Calculated properties

Task: estimate the r2SCAN-D4/SMD//B3LYP-D4 result for the aqueous reaction NH2OH + Si(OH)2(GeH3)2 → Si(OH)2(GeH3)(ONH2) + GeH4 (undissociated molecules at 1 mol/L in pure water, no explicit solvent) (remark: checked against only a few measurements).
Answer: Gibbs energy of reaction at 25 °C -94.2 kJ/mol

Q: What does rev-vdW-DF2 give for solid Ge2H6S (SMILES [GeH3][S][GeH3]) (molecular crystal, space group Pbcn, 8 formula units per primitive cell, hypothetical packing copied from the Si analogue) (remark: this method missed its lab check on differences between like compounds; melting and decomposition are ignored; this functional's sublimation energies depend on the pseudopotentials)?
A: The log10 of the vapor pressure in Pa (-100 °C) is -1.7, the log10 of the vapor pressure in Pa (-50 °C) is 2.0, the log10 of the vapor pressure in Pa (0 °C) is 4.3, the log10 of the vapor pressure in Pa (25 °C) is 5.1 and the sublimation temperature at a vapor pressure of 1 Torr is 225 K.

Q: What does optB86b-vdW on r2SCAN geometries give for Mo migration by the vacancy mechanism in Al3Sc [Pm-3m] (on Al's site, paired with a vacancy of Al) (remark: the same calculation in r2SCAN missed its lab check)?
A: The activation energy of diffusion at a fixed vacancy concentration is 1.79 eV.

Q: What does RPBE//r2SCAN+rVV10 give for the etch step (*N)2(*NH)SiF + HF(g) + H2O(g) → (*N)2SiF2···*NH2 + H2O(g) (HF adding across the Si-N back bond (to *NH), with H2O as the proton's relay) on β-Si3N4(0001) with 6.0 OH and 6.0 NH per nm² (1.50 nm² cell) (remark: not checked against measurements; the surface is metastable, as it has a lower form)?
A: The co-adsorption energy of both molecules before reaction (negative if bound) is -0.60 eV, the reaction energy (from the separated reactants to the separated products) is 0.82 eV, the reaction energy (from the separated reactants to the adsorbed products, before desorption) is 0.90 eV and the desorption energy of the gaseous product is -0.08 eV.

Q: What does CCSD(T)//ωB97X-D3(BJ) give for dissociative electron capture by gaseous RuBr(CO)2 to give Ru(CO)2⁻ and atomic bromine (remark: not checked against measurements)?
A: The thermochemical threshold energy at 0 K is 1.98 eV.

Q: What does HSE06 on r2SCAN+rVV10 geometries give for a free-standing (10-10) film of 3 cation layers cut from hexagonal (P-3m1) La2O3 (indexed on a 3.9 × 3.9 × 6.1 Å cell, bare) (remark: this method missed its lab check; the k-mesh can miss a band edge)?
A: The ionisation energy (from the bulk band edge, mean of both faces) is 6.13 eV.

Q: What does PBEsol give for the band of the bend of OH bonded to Ge (the lower in wavenumber of 2 such; one mode per cell) at the reacting site after the step O-H* + SiMe3(NMe2) → O-SiMe3* + HNMe2 on Ge(100)-(2×1) surface made up of H–Ge–Ge–OH dimers with all OH groups on one side of the row (1.3 nm² surface cell) (remark: not checked against measurements; the product may have lower forms; rough, from few k-points)?
A: The infrared intensity (per cell, summed over both in-plane directions) is 170 km/mol.

Q: What does HSE06 on r2SCAN geometries give for a Zn atom (bonded to 4 O; 3.02 Å from the defect) at an O vacancy (charge 0; the missing O was bonded to 1 In and 3 Zn; nearest metals Zn at 1.7 Å, In at 1.9 Å, Zn at 1.9 Å, Zn at 2.2 Å and Zn at 3.0 Å) in amorphous In-Zn-O with In:Zn = 1:3 (remark: such values missed their lab check; a learned potential made the glass; it may ionize in a larger cell)?
A: The quadrupole coupling C_Q of ⁶⁷Zn is 21.7 MHz.

Q: What does transition-state theory on r2SCAN+rVV10 with PBEsol's prefactor give for a single Rh adatom on Rh(111) with Bi in a quarter of its top layer (remark: not checked against measurements; the slab's magnetism may be an artefact; the added element's arrangement is assumed; the prefactor is assumed, and may be tenfold off)?
A: The rate per path of exchange with a surface atom (25 °C) is 55 s⁻¹, the rate per path of exchange with a surface atom (100 °C) is 6200 s⁻¹, the rate per path of exchange with a surface atom (250 °C) is 1.3e+06 s⁻¹ and the rate per path of exchange with a surface atom (400 °C) is 2.7e+07 s⁻¹.

Task: estimate the HSE06 result for interstitial hydrogen in amorphous indium gallium zinc oxide (In:Ga:Zn = 4:1:1) (E_F at CBM, ½H2 as reference state, 174-atom structure no. 6) (remark: a learned potential made the glass; not checked against measurements; includes a lasting rearrangement of the glass).
Answer: formation energy at the most stable site (charge -1, as a hydroxyl beside two trapped electrons) -0.61 eV

Task: estimate the HSE06 on r2SCAN+rVV10 geometries result for antipolar orthorhombic (Pbca) HfO2 with Sr on 3.12% of the cation sites and compensating vacancies on 1.56% of the O sites (clamped to the polar phase's (001) plane at 0% biaxial strain, in its own lowest orientation, one quasi-random Hf31SrO63 cell) (remark: not checked against measurements).
Answer: highest filled level relative to the polar Pca21 film's (aligned at the anions) -0.07 eV and lowest empty level relative to the polar Pca21 film's (aligned at the anions) 0.55 eV

Q: What does r2SCAN+rVV10 give for the reaction SiH3* → SiH2* + H* (decomposition of an adsorbed fragment; the group's H moves to a surface C atom that is bonded to its site) at two bonded surface atoms (Si-SiH3 and bare C) on otherwise H-terminated 4H-SiC(11-20) (1.07 nm² supercell)?
A: The zero-point correction to the activation barrier is -0.09 eV and the zero-point correction to the reaction energy is 0.05 eV.

Task: estimate the harmonic transition-state theory on r2SCAN+rVV10//rev-vdW-DF2 result for the decomposition of surface-bound CH3CH2I to surface-bound CH2CH2I and H on Ru(0001) with 5.9 coadsorbed CH3 per nm² (supercell area of 1.02 nm²) (remark: the same calculation in rev-vdW-DF2 missed its lab check on clean surfaces' barriers; the saddle is mainly another motion than the bond's breaking; further bonds break past the saddle).
Answer: log10 of the forward rate constant in s⁻¹ (200 °C) 11.8, log10 of the forward rate constant in s⁻¹ (300 °C) 11.8 and log10 of the forward rate constant in s⁻¹ (400 °C) 11.9

Q: What does ωB97X-D3(BJ) give for gaseous GaMe2(NH3) (name: amminedimethylgallium)?
A: The Ga-C distance (center to ligand) is 2.005 Å, the Ga-N distance is 2.219 Å, the C-Ga-C angle is 117 degrees and the C-Ga-N angle is 97 degrees.

Q: What does rev-vdW-DF2 give for NHN adsorbed on W(110) (remark: this method missed its lab check)?
A: The formation energy (against NH3(g) and H2(g)) is -0.39 eV.

Task: estimate the ωB97M-V//ωB97X-D3(BJ) result for gaseous RuFCl2⁻ (quintet, anion of: dichlorofluororuthenium).
Answer: electronic energy of the triplet relative to the quintet 0.41 eV

Q: What does HSE06 (relaxed in HSE06) give for self-trapped holes (a peroxide at charge +2) in amorphous Ga-Zn oxide (Ga:Zn = 5:1) (on atoms within a few Å of an O site at the top of the valence band, originally bonded to Ga at 1.81 Å, Zn at 1.88 Å, Zn at 1.96 Å) (remark: a learned potential made the glass; not checked against measurements, and a related check on crystals missed; one site in one model)?
A: The transition level below conduction band (+2/0) is 2.76 eV, the transition level below conduction band (+2/+1) is 2.89 eV, the transition level below conduction band (+1/0) is 2.64 eV, the transition level above valence band (+2/0) is 0.65 eV, the transition level above valence band (+2/+1) is 0.53 eV and the transition level above valence band (+1/0) is 0.77 eV.

Q: What does r2SCAN on r2SCAN+rVV10 geometries give for the (11-20)-oriented 180° domain wall in Ga0.933Sc0.067N with the wurtzite structure (armchair 180° wall, one random site decoration, 240 sites) (remark: not checked against measurements)?
A: The wall energy is 340 mJ/m² and the mean barrier for the wall to move one step, held flat is 297 mJ/m².

Task: estimate the harmonic transition-state theory on r2SCAN+rVV10//rev-vdW-DF2 result for the reaction SiI* → I* + Si* on Si-terminated tetragonal WSi2(112) (remark: the same calculation in rev-vdW-DF2 missed its lab check on barriers).
Answer: log10 of the forward rate constant in s⁻¹ (200 °C) 11.6, log10 of the forward rate constant in s⁻¹ (300 °C) 11.7, log10 of the forward rate constant in s⁻¹ (400 °C) 11.8 and log10 of the backward rate constant in s⁻¹ (300 °C, per site at unit coverages) 6.8

Q: What does DD-PBE0 on HSE06 geometries give for the silicon vacancy in sinoite (Si2N2O) (charge +1, spin 1/2, about C1 symmetry, nucleus: Si with 1 O at 1.62 Å and 3 N at 1.72 to 1.73 Å, 3.42 Å from the atom with the most spin) (remark: the state is in doubt)?
A: The net spin on the atom (in its Voronoi cell) is 0.001 electrons.

Q: What does rev-vdW-DF2 give for splitting of CCCCC* into CCC* + C2* on the mixed nickel/silicon-terminated NiSi(111) surface (remark: not checked against measurements; the surface itself rearranges)?
A: The reaction energy (each species adsorbed separately) is -0.57 eV.

Q: What does r²SCAN give for a Zn atom (neighbours O at 1.92, 1.97 and 2.01 Å; nearest metal In at 2.77 Å; 5.1 Å from the defect) at an O vacancy (charge +1; the missing O was bonded to 2 In, 1 Ga and 1 Zn; nearest metals Ga at 1.9 Å, Zn at 2.4 Å, In at 2.7 Å, In at 2.8 Å and Zn at 3.4 Å) in amorphous InGaZnO4 of low density (4.75 g/cm³) (remark: a learned potential made the glass; this form is never the stable one in HSE06)?
A: The net s spin on the atom (in its PAW sphere) is 0.054 electrons, the net p spin on the atom (in its PAW sphere) is 0.056 electrons and the net d spin on the atom (in its PAW sphere) is 0.009 electrons.

Task: estimate the r²SCAN result for polar orthorhombic ZrO2 (space group Pca2_1) with 6.25% of the cations replaced by Gd and 6.25% by Ta (0 GPa, Zr28Gd2Ta2O64 quasirandom supercell, single configuration) (remark: not checked against measurements).
Answer: lattice constant a 5.295 Å, lattice constant b 5.087 Å and lattice constant c 5.111 Å

Task: estimate the TASK on r2SCAN+rVV10 geometries result for the NbN(110)/w-AlN(0001)/NbN(110) heterostructure under short-circuit boundary conditions (8 cation layers thick, rock-salt NbN strained to match the film, abrupt interfaces, single domain) (remark: not checked against measurements).
Answer: out-of-plane electric field in the film (negative if it opposes the polarization) -4.8 MV/cm

Task: estimate the HSE06 ΔSCF on r2SCAN+rVV10 geometries result for a surface Al atom (bonded to F and 3 O, and to F of the adsorbate; 1.3 Å below the adsorbate-free surface's top heavy atom) beside reacted XeF2 (split into Xe (with no bond to the surface) and 2 × F (on Al)) on amorphous Al2O3 with 7.2 F atoms/nm² (surface concentration Γ = 0.90 nm⁻²) (remark: its lab check passed, but had no case like this; one small patch, and a learned potential made the glass; the surface is metastable, as it has a lower form; other products may be lower).
Answer: core-level Al 2p3/2 binding-energy shift (relative to the substrate's own line) 0.41 eV

Task: estimate the one-shot HSE06 on r2SCAN+rVV10 orbitals and geometries result for an unsupported (110) nanosheet comprising 6 cationic layers of t-ZrO2 (P42/nmc) (indices based on a 3.6 × 3.6 × 5.2 Å unit cell, -1.5% in-plane biaxial strain, no adsorbates) (remark: not checked against measurements; it may have no barrier to the lower form; only metastable).
Answer: surface energy (mean of both faces, relative to the equally strained crystal) 1.68 J/m² and energy relative to the bulk monoclinic (P21/c) phase without strain 561.8 meV per cation

Q: What does PBEsol + a Boltzmann size-effect model give for L12 AuCu3 [Pm-3m, #221] (grain-boundary-free, perfectly rough surfaces (p = 0), orientationally averaged) (remark: not checked against measurements; its bulk resistivity comes from a calculation that missed its lab check)?
A: The square-wire resistivity at 295 K (5 nm wide) is 21.9 μΩ cm, the square-wire resistivity at 295 K (10 nm wide) is 12.6 μΩ cm, the square-wire resistivity at 295 K (20 nm wide) is 7.85 μΩ cm and the square-wire resistivity at 295 K (50 nm wide) is 4.94 μΩ cm.

Q: What does optB88-vdW//rev-vdW-DF2 give for Ta(CH3)3 adsorbed on N-terminated ε-TaN(10-11) (remark: the same calculation in rev-vdW-DF2 missed its lab check)?
A: The formation energy (against Ta(s), CH4(g) and H2(g)) is 0.37 eV.

Task: estimate the r2SCAN ΔSCF result for an O atom (bonded to 3 Hf at 1.99 to 2.12 Å; 3.0 Å from the defect's centre; 4.3 Å into the monoclinic HfO2(001) from the electrode's outer plane) at Al on Hf's site (2.8 Å into the monoclinic HfO2(001) from the electrode's outer plane) in a stack of Ti3AlC(001)/m-HfO2(001)/Ti3AlC(001) MIM structure (remark: atoms' shifts narrowly missed their lab check; one small model of the interface; the stack's own moments are left out).
Answer: core-level O 1s binding-energy shift (relative to the same atom without the defect) -0.65 eV

Q: What does r2SCAN on HSE06 geometries give for the carbon–vacancy complex (C_Si–V_Si) in zinc-blende Si0.5Ge0.5 [F-43m, #216] (an ordered alloy, charge -1, spin 1/2, about Cs symmetry, nucleus: Si with 4 Ge at 2.39 to 2.45 Å, 2.42 Å from the atom with the most spin, mean of 2 alike) (remark: the ground state is unsure; may be spin-contaminated)?
A: The net spin on the atom (in its Voronoi cell) is 0.037 electrons.

Task: estimate the r2SCAN+rVV10//rev-vdW-DF2 result for the reaction Ti(CH3CH(CH3)O)(CH3C(CH3)O)* → Ti(CH3CH(CH3)O)* + CH3C(CH3)O* on Si-terminated C49-TiSi2(021) (axes a < c < b) (remark: this method puts whole depositions too far uphill; the surface itself rearranges).
Answer: reaction energy (each species adsorbed separately) 0.72 eV

Task: estimate the HSE06 on r2SCAN geometries result for a Zn atom (neighbours O at 1.92, 1.99, 2.06 and 2.11 Å; H at 1.67 Å; nearest metal Zn at 2.82 Å; 1.67 Å from the defect) at interstitial H (charge 0; as H on metal; nearest metals Zn at 1.7 Å, Zn at 1.7 Å, Ga at 2.7 Å, Zn at 3.1 Å and In at 3.2 Å) in non-crystalline In–Ga–Zn oxide with [In]:[Ga]:[Zn] = 1:1:2 (remark: a learned potential made the glass; the structure isn't a minimum in HSE06; the isotropic part lacks core polarization; this form is never the stable one in HSE06).
Answer: isotropic ⁶⁷Zn hyperfine coupling -65.1 MHz, principal ⁶⁷Zn hyperfine value (smallest in size) -51.9 MHz, principal ⁶⁷Zn hyperfine value (middle in size) -58.6 MHz and principal ⁶⁷Zn hyperfine value (largest in size) -84.7 MHz